{"compound": "near-interface oxygen vacancy in a-HfO2/a-Al2O3", "system": "interface 1, depth 3.0 Å into a-Al2O3, 3 aluminum neighbors", "method": "HISS", "remark": "one site in one model; shallow levels aren't counted; a lower structure may be missing", "equilibrium trap charge state with EF at Ev of a-HfO2 [e]": 2, "stable charge state at the CBM of amorphous HfO2 [e]": 0.00}